First-principles data

Task: estimate the WC result for Ag$_{2}$AuPd$_{9}$ [P$\bar{3}$m1, no. 164] (remark: doubtful: it includes the strain energy of another functional's geometry).
Answer: ΔE$_{mix}$ vs. Pm$\bar{3}$m Pd$_{3}$Ag and Pm$\bar{3}$m Pd$_{3}$Au -2.969 meV/atom